Calculated properties

With r²SCAN+rVV10, we obtain for the ligand transfer F* + In(CH3)3 → CH3* + InF(CH3)2, which hands CH3 to a top Zr atom (originally bonded to 5 F and 3 O) on fluorinated m-ZrO<sub>2</sub>(-111) with 18.0 F/nm² (1.33 nm² cell) (remark: not checked against measurements; the starting site has a lower form; the surface is metastable, as it has a lower form) a most strongly bound state energy found, relative to the isolated reactants of -1.43 eV and an energy of the separated products relative to the most strongly bound state found of 2.42 eV.

With ωB97M-V//r²SCAN+rVV10, we obtain for the ligand transfer F* + Sn(acac)2 → acac* + SnF(acac), which hands acac to a top Al atom (originally bonded to 2 O and 2 F) on fluorinated α-Al<sub>2</sub>O<sub>3</sub> (0001) surface with an F coverage of 10.2 nm⁻² (1.37 nm² cell) (remark: not checked against measurements; the starting site has a lower form) a most strongly bound state energy found, relative to the isolated reactants of -3.43 eV and an energy of the separated products relative to the most strongly bound state found of 1.93 eV.